Mg3OsH6 [Amm2] was studied in DD-r²SCANH with spin-orbit coupling, where its calculated band gap equals 2.53 eV.
Tl₂ThF₆ [Pccm, No. 49] was studied in hybrid DFT (HSE06), where its calculated band gap equals 4.80 eV.